Calculated properties

When single Sn atom on freestanding 1H-WS2 monolayer with two adjacent S column vacancies (four S atoms missing) (at the highest point of the minimum-energy path through the sheet) is calculated with r2SCAN+rVV10, the absolute out-of-plane displacement from the sheet mid-plane is 0.00 angstrom, the net Bader charge of Sn is -0.06 e, the local magnetic moment on the Sn atom from Hirshfeld partitioning is 0.00 μB, the net spin moment is 0 μB, the d_min(Sn–W) is 2.49 angstrom and the ΔE_def(sheet) is 5.00 eV.

When an O atom (neighbours Ga at 1.86 Å (which has 4 O), Ga at 1.90 Å (4 O), In at 2.18 Å (5 O); 2.46 Å from the defect) at an O vacancy (charge 0; the missing O was bonded to 3 In; nearest metals In at 1.6 Å, In at 2.0 Å, In at 2.2 Å, Ga at 3.0 Å and Zn at 3.2 Å) in amorphous multicomponent oxide with In, Ga and Zn cations in a mole ratio of 4:2:3 is calculated with HSE06 ΔSCF on r2SCAN geometries (remark: not checked against measurements; a learned potential made the glass), the O 1s XPS binding energy shift vs. the mean over O atoms in the defect-free film is 0.36 eV.

We ran r2SCAN+rVV10 on Pd/Pd(111), single adatom (remark: this method missed its lab check on metal adatoms; the slab's magnetism may be an artefact) and found that its adsorption energy relative to the free atom (negative = bound) is -3.330 eV.

We ran r2SCAN+rVV10 on hydroxylated α-Al2O3(0001) (15.3 bridging OH per nm²) with adsorbed AlI3 (0.73 intact molecules per nm²) (remark: not checked against measurements; counts from the monomer, though the vapour can be largely dimers) and found that its electronic adsorption energy ΔE_ads, exothermic negative is -3.02 eV.